Calculated properties

We ran RPBE on r2SCAN+rVV10 geometries on one Al atom on free-standing pristine monolayer 1H-WSe2, at 4% biaxial tension (remark: the same calculation in r2SCAN+rVV10 missed its lab check; at its deepest site the atom has taken the place of one W, which it pushed off) and found that its E_bind at the most favourable binding site, free-atom reference, positive when bound is 0.61 eV.
We ran r²SCAN on a native Se interstitial (Seᵢ) in sphalerite zinc selenide (net spin 1 μB at charge +1 and 0 μB at charge 0) (remark: such energies were too low in their lab check) and found that its E_em for electron capture at q = +1 (vertical, if radiative) is 1.40 eV and its E_opt (vertical), hole photoionization to the valence band from charge +1 is 0.48 eV.